DFT results

compound	space group	system	theory	remark	result
amorphous In-Ga-Zn oxide (In:Ga:Zn = 1:2:1)	-	13 O atoms (those within 4 Å of the defect) at an O vacancy holding one H (charge +1; as H on metal; the missing O was bonded to 1 In and 2 Ga; nearest metals Ga at 1.8 Å, Ga at 2.2 Å, In at 3.3 Å, In at 3.4 Å and Ga at 3.5 Å)	r2SCAN	not checked against measurements; a learned potential made the glass; without the cell's charged background, about 0.2 eV higher per unit of positive charge	mean initial-state ΔE$_B$(O 1s) relative to the same atoms with no defect 0.09 eV
tantalum(III) nitride (TaN)	No. 187	$\mathrm{Sb_{Ta}}$	optB86b-vdW on r²SCAN geometries	not checked against measurements	Sb impurity formation energy, referenced to bulk Sb and bulk Ta 5.70 eV
the reaction C2H5* → CH3* + CH2* on Al/Ru-terminated RuAl(110)	-	-	rev-vdW-DF2	not checked against measurements	ΔE$_r$ (each adsorbed species calculated separately) 0.11 eV
zinc-blende InP	F-43m	Ga migration by the interstitial mechanism, path: the lowest for long-range travel, charge +1	r2SCAN	this method missed its lab check	migration volume ΔV$_m$ = ∂E$_m$/∂P 2.7 Å^3; strain derivative of the migration barrier for biaxial strain in the (001) plane (tensile positive) -10 meV/%; lower limit over orientations of the slope of hopping barrier versus tensile strain, uniaxial loading along [110] -39 meV/%; upper limit over orientations of the slope of hopping barrier versus tensile strain, uniaxial loading along [110] 28 meV/%